1. Si(001)-(2×1):H surface (termination intact outside the sites involved), band of the antisymmetric Si-H stretch of SiH3 bonded to Ge (4 modes per cell) at the reacting site after the step Si2H6(g) → SiH3* + SiH3* (at neighbouring atoms of two dimers in one row (bare Ge and bare Ge)), cell area 2.4 nm²: PBEsol (remark: the product may have lower forms) harmonic wavenumber (intensity-weighted mean) 2146 cm-1
2. single Ti atom on suspended 1H-MoS2 monolayer with a nearest opposite-face pair of S vacancies at 4% biaxial tension, at the relaxed adatom position: r²SCAN+rVV10 Bader charge of Ti 1.13 e, Hirshfeld moment of Ti 0.00 μB, net spin moment 0 μB, shortest Ti-Mo distance 2.56 Å
3. a-InGaZnO4 cooled at a rate of 270 × 10¹² K/s, Ga atom (bonded to 4 O; 3.54 Å from the defect) at an O vacancy (charge +2; the missing O was bonded to 2 In and 1 Ga; nearest metals Ga at 1.9 Å, In at 2.4 Å, In at 2.6 Å, Ga at 3.5 Å and Ga at 3.5 Å): r2SCAN (remark: such values missed their lab check; a learned potential made the glass) quadrupole coupling C_Q of ⁷¹Ga 12.6 MHz, field-gradient asymmetry η 0.87
4. Cu(111) (clean surface), inhibitor layer of trimethoxy(phenyl)silane (bound by SiPh(OMe)3 → SiC9H13O3* + ½ H2), 1.48 nm² supercell: rev-vdW-DF2//r²SCAN+rVV10 (remark: r2SCAN+rVV10 missed its lab check on layers' densities and losses; the full layer is unfavourable at 200 °C and 100 Pa; this layer may not form) saturation coverage (until sites run out or further molecules gain over 0.5 eV less than the first) 2.0 molecules per nm²
5. breaking of the silicon-silicon bond in Si(SiH3)2F-SiH3 (a molecular model of silicon) by the F⁻ ion in water, 3 additional explicit water molecules, 1 M etchant, associative mechanism: ωB97M-V/C-PCM//B3LYP-D4 (remark: this method missed its lab check; the change with temperature is unreliable) log10 of the Eyring rate per bond in s⁻¹ (80 °C, 1 mol/L of etchant) 1.6
6. dissociative electron capture by gaseous ReOCl to give ReO + Cl⁻: r²SCAN-D4//ωB97X-D3(BJ) (remark: not checked against measurements; a ground state's spin is unsure; lacks the spin-orbit correction) thermochemical threshold energy at 0 K 1.27 eV
7. reaction NiCp(NO)* + O* → Ni(cyclo[CCHCHCHCH])(NO)* + OH* on Ni(111): optB88-vdW//rev-vdW-DF2 (remark: this method puts whole depositions too far uphill; a ligand is bound by another atom than usual) reaction energy (each species adsorbed separately) -0.22 eV
8. Cl at the Σ13 (510) symmetric tilt boundary with a [001] tilt axis in bcc molybdenum, taking the place of molybdenum atoms, 3.95 solute atoms per square nanometre: LAK + Landauer transport (remark: the same calculation in r2SCAN missed its lab check on pure metals' clean boundaries; may not be converged) specific resistance added to the clean boundary's 0.7 fΩ m², specific resistance 1.32 fΩ m², mean electron reflection probability 61.3 %, Landauer conductance per area 0.4625 ×10¹⁵ S/m²